Computed values

ordered BaGe0.5Si1.5 [No. 62]
functional: DFT-HSE06
calculated Eg^dir: 1.24 eV
bandgap calculated with spin–orbit coupling (SOC): 1.14 eV

CuCo7As16O48 [C2/m]
functional: DFT-HSE06
calculated E_gap: 3.07 eV

N20Zr19 [No. 164]
functional: DFT-r2SCAN
net magnetic moment μ: 0.00 Bohr magnetons per atom

S4Te2W3 [No. 15]
functional: r2SCAN+rVV10
ΔEf: -0.62 eV atom⁻¹

CsTe3Y2 [No. 187]
functional: r2SCAN+rVV10
bulk modulus: 36 GPa

In2N12Sn5Zn5 [No. 8]
functional: r2SCAN+rVV10
elastic shear modulus: 64 GPa
E-modulus: 167 GPa

Mg17Sb4Te11 [No. 44]
functional: DFT-HSE06
calculated Eg^dir: 2.54 eV
bandgap calculated with spin–orbit coupling (SOC): 2.33 eV

BiLa2Pb [No. 63]
functional: DFT-r2SCAN
net magnetic moment μ: 0.00 Bohr magnetons per atom

O6OsSr2 [No. 136]
functional: DFT-r2SCAN
net magnetic moment μ: 0.00 Bohr magnetons per atom

CuLu2NaSe4 [No. 10]
functional: r2SCAN+rVV10
ΔEf: -1.65 eV atom⁻¹

B6FeV [No. 31], single copper impurity atom
functional: DFT-r2SCAN
Cu solution enthalpy: 1.32 eV
heat of solution of copper at its solubility limit: 1.32 eV
ΔV per Cu atom: 1.4 Å³
excess of the dissolution enthalpy at saturation over its element-referenced value: 0.00 eV

Cs5Nb12O32 [No. 10]
functional: DFT-r2SCAN
ρ_calc: 4.69 g/cm^3
energy above the lowest-energy combination of other phases: 28 meV atom⁻¹
energy of cohesion: 6.32 eV atom⁻¹
total density of states (TDOS) at EF: 0.11 per eV per atom

Al2SbAs [Pmm2]
functional: r2SCAN+rVV10
net magnetic moment μ: 0.00 Bohr magnetons per atom

Br2CaNa2Te [No. 72]
functional: DFT-r2SCAN
net magnetic moment μ: 0.00 Bohr magnetons per atom

tetragonal thallium indium selenide [No. 140]
functional: r2SCAN+rVV10
ρ_calc: 7.09 g/cm^3
energy above the lowest-energy combination of other phases: -41 meV atom⁻¹
energy of cohesion: 3.25 eV atom⁻¹
measured: density = 7.18 g/cm³ (tetragonal, single crystal, 293 K)

AgO6VW [No. 2]
functional: DFT-r2SCAN
net magnetic moment μ: 0.00 Bohr magnetons per atom

LaBiO3 [C2/m]
functional: r2SCAN+U
average volume per atom: 18.2 A^3/atom

Co4Ga3Ge [No. 229]
functional: DFT-r2SCAN
average volume per atom: 11.7 A^3/atom

Ru3Th4 [No. 220]
functional: DFT-r2SCAN
calculated E_gap: 0.00 eV

SbB3N3F3 [P21]
functional: DFT-HSE06
calculated Eg^dir: 4.49 eV
bandgap calculated with spin–orbit coupling (SOC): 4.25 eV

B2Tc3Th(30-31) [No. 191]
functional: DFT-r2SCAN
surface formation energy: 2.25 J/m^2

La8NO31RuTa7(100) [No. 1]
functional: DFT-r2SCAN
surface formation energy: 1.10 J/m^2

K3Y3AgMg4GaSe3S9 [P1]
functional: DFT-r2SCAN
ΔEf: -1.71 eV atom⁻¹

Hf3WC4 [R-3m]
functional: DFT-r2SCAN
ρ_calc: 13.49 g/cm^3
energy above the lowest-energy combination of other phases: 17 meV atom⁻¹
energy of cohesion: 8.03 eV atom⁻¹
total density of states (TDOS) at EF: 0.06 per eV per atom

6H-strontium manganese trioxide
functional: DFT-HSE06
average volume per atom: 11.3 A^3/atom

CaIn2S8Sc4 [No. 6]
functional: r2SCAN+rVV10
calculated E_gap: 1.38 eV

CoNiPt2 [P4/mmm], (102) surface
functional: RPBE
remark: on (102), O next to Co, H to Pt
dissociative adsorption barrier of gas-phase H2O (RPBE): 0.80 eV
dissociation barrier of adsorbed H2O (RPBE): 0.95 eV
RPBE transition-state energy for H2O dissociation: 0.80 eV

Co2GaW [No. 225]
functional: DFT-r2SCAN
ΔEf: -0.02 eV atom⁻¹

CsHf3Ir8Ru3Sb2 [No. 123]
functional: DFT-r2SCAN
bulk modulus: 100 GPa

As4ClCs3O12Ta2 [No. 148]
functional: DFT-r2SCAN
net magnetic moment μ: 0.00 Bohr magnetons per atom

Ca4F30Ge4SnTi [No. 148]
functional: DFT-r2SCAN
ρ_calc: 3.37 g/cm^3
energy above the lowest-energy combination of other phases: 8 meV atom⁻¹
energy of cohesion: 4.73 eV atom⁻¹

ScAlO3 (scandium orthoaluminate) [No. 185]
functional: DFT-r2SCAN
calculated E_gap: 5.16 eV